Simulation summary

Compound	Symmetry	System	Theory	Remark	Result
NaCl-type LaAs	-	substitutional Zr on the La site (Zr<sub>La</sub>), 1 of 27 replaced	r²SCAN	-	D(E) averaged from about 0.4 eV below to about 0.4 eV above E<sub>F</sub> 0.098 states/eV per atom
Ti<sub>3</sub>TaSi<sub>2</sub>Ge<sub>2</sub>	Pmmm, no. 47	neutral antisite Ti on the Ta sublattice (Ti<sub>Ta</sub>), periodic cell with 32 atoms	PBE	-	D(E) averaged from about 0.4 eV below to about 0.4 eV above E<sub>F</sub> 0.619 states/eV per atom
SnCu<sub>3</sub>	P6<sub>3</sub>/mmc, no. 194	-	r²SCAN	-	D(E) averaged from about 0.4 eV below to about 0.4 eV above E<sub>F</sub> 0.246 states/eV per atom
TaW2Mo2N5	P3m1	C substituting for N (next to 3 Mo and 3 W), 1 in 20	r2SCAN+D3(BJ)-ATM	-	D(E) averaged from about 0.4 eV below to about 0.4 eV above E<sub>F</sub> 0.435 states/eV per atom
ZrHf<sub>2</sub>CN<sub>2</sub>	P3m1, no. 156	substitutional Cl on the C site (Cl<sub>C</sub>), 1 of 4 replaced	PBE	-	D(E) averaged from about 0.4 eV below to about 0.4 eV above E<sub>F</sub> 0.283 states/eV per atom
AlHf<sub>3</sub>N	Cmcm, no. 63	-	PBE	-	D(E) averaged from about 0.4 eV below to about 0.4 eV above E<sub>F</sub> 0.481 states/eV per atom
MoTiTe<sub>4</sub>	P-6m2, no. 187	-	PBEsol	-	D(E) averaged from about 0.4 eV below to about 0.4 eV above E<sub>F</sub> 0.424 states/eV per atom
ZnMn	Pm-3m, no. 221	neutral vacancy on the Mn sublattice (V<sub>Mn</sub>), periodic cell with 32 atoms	PBEsol	-	D(E) averaged from about 0.4 eV below to about 0.4 eV above E<sub>F</sub> 0.618 states/eV per atom; spin polarization P close to the Fermi level -40.22 %; net magnetic moment of the simulation cell (spin only) 42.06 Bohr magnetons; highest spin moment of any atom 2.923 Bohr magnetons
NbSSe	R3m	-	GFN1-xTB (tight binding)	-	D(E) averaged from about 0.4 eV below to about 0.4 eV above E<sub>F</sub> 1.041 states/eV per atom
ordered Sn<sub>0.25</sub>Ge<sub>0.625</sub>Si<sub>0.125</sub>	P3m1, no. 156	substitutional P on the Ge site (P<sub>Ge</sub>) (site 1 of 5), doped with 20% phosphorus	PBEsol	-	D(E) averaged from about 0.4 eV below to about 0.4 eV above E<sub>F</sub> 0.343 states/eV per atom
B1 HfC	-	substitutional S on the C site (S<sub>C</sub>), 1 of 27 replaced	r2SCAN+D3(BJ)	-	D(E) averaged from about 0.4 eV below to about 0.4 eV above E<sub>F</sub> 0.134 states/eV per atom
HfSSe	P-6m2, no. 187	substitutional Cl on the Se site (Cl<sub>Se</sub>), 1 of 8 replaced	r2SCAN+rVV10	doubtful	D(E) averaged from about 0.4 eV below to about 0.4 eV above E<sub>F</sub> 0.227 states/eV per atom